DFT results

compound  symmetry  system  functional  remark  result
CoAl  P213  (001) surface, 4.5 Å film  DFT-PBEsol  -  specific surface energy 2.16 J/m²
Ca2MgO3  Immm, orthorhombic  -  hybrid DFT (HSE06)  -  lattice constant a 3.237 Å; b-axis lattice constant 4.675 Å; c lattice constant 9.792 Å
HfTi2SiO8  Cmm2, orthorhombic  neutral oxygen vacancy (V_O) (next to 1 Hf and 2 Ti), 48-atom host supercell  hybrid DFT (HSE06)  -  computed largest energy gap near the Fermi level 1.788 eV; computed energy gap between occupied and unoccupied states 1.601 eV; M_tot per cell 2 Bohr magnetons; highest spin magnetic moment among all atomic sites 0.695 Bohr magnetons
RuCo2Ni3Al6  Pmm2  neutral Ni vacancy (next to 8 Al, 5 Ni and 1 Ru), 24-atom cell  DFT-PBEsol  -  density of states within about 0.4 eV of the Fermi energy 0.452 states/eV per atom; electron spin polarization in an energy window around E_F 0.71 %
LaPdAgAl2  Cmme, orthorhombic  substitutional gallium impurity at the aluminum site (Ga_Al) (5-fold site), 1-in-12 replacement  DFT-PBEsol  -  substitution energy -0.01 eV
Y3MoC3  Cmcm, orthorhombic  neutral yttrium vacancy (V_Y) (site 1 of 2), supercell size: 28 atoms, reference: pure elements  PET-OMAD-S (machine-learned potential)  -  defect formation enthalpy ΔH_f 4.54 eV
HfN  P63/mmc  (11-20) surface, 4.7 Å film  DFT-PBEsol  doubtful  density of states within about 0.2 eV of the Fermi energy 0.468 states/eV per atom
YHf5N6(010) slab  C2/m, monoclinic  film 14.5 angstroms in thickness  PET-OMat-S (machine-learned potential)  -  specific surface energy 2.55 J/m²
Zr4Ta2C5  C2/m  -  hybrid DFT (HSE06)  -  density of states within about 0.4 eV of the Fermi energy 0.230 states/eV per atom
SrAu6Ge(11-20) slab  R-3m, rhombohedral  film 6.9 angstroms in thickness  DFT (r2SCAN)  -  density of states within about 0.2 eV of the Fermi energy 0.167 states/eV per atom
Hf5Ge3  P63/mcm, hexagonal  substitutional tungsten impurity at the hafnium site (W_Hf) (8-fold site), 1-in-20 replacement  DFT-PBEsol  -  density of states within about 0.4 eV of the Fermi energy 0.511 states/eV per atom
RbSr2TaO5  Immm  -  HSE12s  -  computed minimum direct band gap 5.264 eV
FeCoPt  Imm2, orthorhombic  -  EAM (force field)  -  softest optical mode frequency at q = 0 (negative if unstable) 107.9 cm^-1
AgCu3In(001) slab  P-1, triclinic  film 6.1 angstroms in thickness  DFT-PBEsol  doubtful  density of states within about 0.2 eV of the Fermi energy 0.385 states/eV per atom
W2RuNi  I4/mmm  -  r2SCAN+rVV10  -  ΔH_f 0.04 eV atom⁻¹
CaMgRuH6  F-43m, cubic  substitutional scandium impurity at the magnesium site (Sc_Mg), 1-in-8 replacement  hybrid DFT (HSE06)  -  computed largest energy gap near the Fermi level 3.916 eV; computed energy gap between occupied and unoccupied states 0.000 eV